Formula; System; Method; Result
[CrO3(H3PO4)] in water; "tetrahedral, singlet, ligand bound by 1 phosphoryl O, protonated at phosphoryl O ×3; ligand, in any protonation state: phosphate"; ωB97M-V/SMD//B3LYP-D4 with no outer waters; "highest occupied MO energy -10.903 eV; lowest unoccupied molecular orbital (LUMO) energy (state may be diffuse) -0.816 eV; ΔE_solv (continuum model) -132.5 kJ/mol; total dipole moment 13.72 D"
[Co(C7H4O3)(H2O)4] in water; "octahedral, quartet, ligand bound by 1 carboxyl O and 1 phenolic O; ligand, in any protonation state: salicylate"; ωB97M-V/SMD//B3LYP-D4 with no outer waters; "highest occupied MO energy -7.922 eV; lowest unoccupied molecular orbital (LUMO) energy (state may be diffuse) 0.553 eV; ΔE_solv (continuum model) -264.5 kJ/mol; total dipole moment 21.23 D"
[WO(H2PO4)(OH)2(H2O)2] in water; "distorted octahedral, doublet, ligand bound by 1 phosphoryl O, protonated at phosphoryl O ×2; ligand, in any protonation state: phosphate"; ωB97M-V/SMD//B3LYP-D4 with no outer waters; "highest occupied MO energy -8.150 eV; lowest unoccupied molecular orbital (LUMO) energy (state may be diffuse) 0.503 eV; ΔE_solv (continuum model) -214.7 kJ/mol; total dipole moment 18.17 D"
[Au(HSO4)(H2O)] in water; "linear, singlet, ligand bound by 1 sulfuryl O, protonated at sulfuryl O; ligand, in any protonation state: sulfate"; ωB97M-V/SMD//B3LYP-D4 with no outer waters; "highest occupied MO energy -10.059 eV; lowest unoccupied molecular orbital (LUMO) energy (state may be diffuse) 0.374 eV; ΔE_solv (continuum model) -153.6 kJ/mol; total dipole moment 16.81 D"
aqueous [Hg(C2HO4)(H2O)5]⁺; "octahedral, singlet, ligand bound by 1 carboxyl O, protonated at carboxyl O; ligand, in any protonation state: oxalate"; ωB97M-V/SMD//B3LYP-D4 with no outer waters; "highest occupied MO energy -10.319 eV; lowest unoccupied molecular orbital (LUMO) energy (state may be diffuse) -0.218 eV; ΔE_solv (continuum model) -424.9 kJ/mol; dipole moment μ about the centre of mass 21.13 D"
[Pb(C4H3O6)(H2O)]⁻(aq); "distorted seesaw, singlet, ligand bound by 1 alcohol O, 1 alcohol OH and 1 carboxyl O, protonated at coordinated alcohol O; ligand, in any protonation state: L-tartrate"; ωB97M-V/SMD//B3LYP-D4 with no outer waters; "highest occupied MO energy -9.057 eV; lowest unoccupied molecular orbital (LUMO) energy (state may be diffuse) 0.613 eV; ΔE_solv (continuum model) -377.9 kJ/mol; dipole moment μ about the centre of mass 22.53 D"
[Sn(C2H8NO)2(OH)2]2+ in water; "distorted seesaw, singlet, ligand bound by 2 alcohol OH, protonated at amine N ×2 and coordinated alcohol O ×2; ligand, in any protonation state: ethanolamine"; ωB97M-V/SMD//B3LYP-D4 with no outer waters; "highest occupied MO energy -9.268 eV; lowest unoccupied molecular orbital (LUMO) energy (state may be diffuse) 0.672 eV; ΔE_solv (continuum model) -787.4 kJ/mol; dipole moment μ about the centre of mass 13.96 D"
[Cd(C3H4N2)2(H2O)4]2+ in water; "octahedral, singlet, ligand bound by 2 ring N, protonated at ring N ×2; ligand, in any protonation state: imidazole"; ωB97M-V/SMD//B3LYP-D4 with no outer waters; "highest occupied MO energy -9.283 eV; lowest unoccupied molecular orbital (LUMO) energy (state may be diffuse) 0.419 eV; ΔE_solv (continuum model) -728.5 kJ/mol; dipole moment μ about the centre of mass 4.08 D"
[In(C2H8N2)3]³⁺(aq); "octahedral, singlet, ligand bound by 6 amine N; ligand, in any protonation state: ethylenediamine"; ωB97M-V/SMD//B3LYP-D4 with no outer waters; "highest occupied MO energy -10.541 eV; lowest unoccupied molecular orbital (LUMO) energy (state may be diffuse) 0.359 eV; ΔE_solv (continuum model) -1623.3 kJ/mol; dipole moment μ about the centre of mass 0.01 D"